Calculated properties

Task: estimate the GGA-PBE result for a freestanding sheet of Sn$_2$Ge$_2$S$_4$TeSe$_3$.
Answer: mean nearest-neighbour distance 2.565 Å, thickness d from the bottommost to the topmost atom 3.427 Å, a-axis length 3.665 Å, b 12.82 Å, average distance between Se and its 3 nearest neighbours 2.636 Å and average distance between Te and its 3 nearest neighbours 2.876 Å

Q: What does GGA-PBEsol give for a cubic ordered Mg$_{0.5}$Cd$_{0.5}$Ag(110) slab (No. 225) (7.0 Å film)?
A: The mean nearest-neighbour distance is 2.834 Å, the distance between the top and bottom atomic planes of the slab is 4.886 Å and the minimum nearest-neighbour distance is 2.812 Å.

Q: What does GGA-PBEsol give for the (110) surface of AgGaO2 (I-42d) (5.4 Å film)?
A: The mean nearest-neighbour distance is 1.881 Å, the distance between the top and bottom atomic planes of the slab is 4.448 Å and the minimum nearest-neighbour distance is 1.756 Å.

Task: estimate the r²SCAN result for a monoclinic Sc$_5$InN$_6$(100) slab (No. 12) (9.6 Å film).
Answer: mean nearest-neighbour distance 2.124 Å, distance between the top and bottom atomic planes of the slab 7.933 Å and minimum nearest-neighbour distance 2.098 Å